formula	symmetry	functional	lowest optical phonon frequency at Γ (imaginary shown as negative) [cm^-1]
HgZn2Te3	Imm2	Stillinger-Weber (force field)	54.11